Simulation summary

| Crystal | Space group | Functional | Result |
|---|---|---|---|
| Ba4FeTi2O10 | Cmce | r2SCAN+U | absolute difference between majority- and minority-spin VBM energies 0.46 eV; spin splitting between the conduction band edges 0.29 eV |
| HfZr5P6 | C2/m | r2SCAN | partial DOS of Hf 5d states at EF per eV and Hf atom 0.55; partial DOS of Zr 4d states at EF per eV and Zr atom 0.74; partial DOS of P 3p states at EF per eV and P atom 0.11 |
| orthorhombic Sc6Ni2Ge | Immm | r2SCAN | Bader partial charge averaged over Sc sites 1.14 e; Bader partial charge averaged over Ni sites -2.24 e; Bader partial charge averaged over Ge sites -2.35 e |
| tetragonal Li8SrCd4 | I4/mmm | r2SCAN | average Bader volume of Li 4.4 Å^3; average Bader volume of Sr 24.9 Å^3; average Bader volume of Cd 55.6 Å^3 |
| monoclinic La6Sb2Te3S | C2/m | r2SCAN+rVV10 | partial DOS of La 5d states at EF per eV and La atom 0.53; partial DOS of La 4f states at EF per eV and La atom 0.11; partial DOS of Sb 5s states at EF per eV and Sb atom 0.002; partial DOS of Sb 5p states at EF per eV and Sb atom 0.056; partial DOS of Te 5s states at EF per eV and Te atom 0.002; partial DOS of Te 5p states at EF per eV and Te atom 0.053 |
| C16H14N4O2S | P-1 | r2SCAN+rVV10 | nearest-neighbour C–H distance 1.08 Å; nearest-neighbour N–N distance 1.29 Å; nearest-neighbour C–N distance 1.37 Å; nearest-neighbour C–C distance 1.38 Å; nearest-neighbour O–S distance 1.44 Å |
| Co3Mn3V2O16 | P1 | r2SCAN+U | conduction-band density-of-states effective mass 13 m_0; CB effective density of states at room temperature 1.1e+21 cm^-3; energy offset of the next same-spin conduction band 0.05 eV; absolute energy difference between the majority- and minority-spin conduction band edges 0.05 eV; effective mass of holes 8.7 m_0; m*_DOS,h 7.6 m_0 |
| trigonal NiCu2Zn3 | P-3m1 | r2SCAN | nearest-neighbour Cu–Zn distance 2.48 Å; nearest-neighbour Ni–Zn distance 2.50 Å |
| monoclinic C4H4CaO6 | C2/c | r2SCAN+rVV10 | Bader partial charge averaged over Ca sites 1.68 e; Bader partial charge averaged over H sites 0.36 e; Bader partial charge averaged over C sites 1.14 e; Bader partial charge averaged over O sites -1.28 e |
| monoclinic CaAgScSe3 | P21/m | HSE06 | theoretical Eg 1.31 eV |
| monoclinic Bi2MnSe4 | C2/m | r2SCAN+rVV10 | n(Bi 6s) per atom summed over filled states 2.0; Bi 6s-band center vs. VBM (occupied states) -10.75 eV; n(Bi 6p) per atom summed over filled states 2.3; n(Mn 3d) per atom summed over filled states 5.3; Mn 3d-band center vs. VBM (occupied states) -3.11 eV; n(Se 4p) per atom summed over filled states 4.7 |
| Ba2AgSn | P21/m | r2SCAN | ε″ (interband, 3 eV) 6.8; ε″ (interband, 5 eV) 4.9 |